DFT results

HSE06 predicts that an interstitial copper atom in cubic indium sesquioxide (in the q = +1 charge state) has a distance from Cu to O (the 3 nearest O) of 2.19 Å, a stretching force constant between Cu and O (the 3 nearest O) of 1.4 eV/Å², a distance from Cu to O (the 4th to 6th nearest O) of 2.42 Å, a stretching force constant between Cu and O (the 4th to 6th nearest O) of -0.1 eV/Å², a distance from Cu to In (the nearest In) of 2.47 Å and a stretching force constant between Cu and In (the nearest In) of 6.1 eV/Å².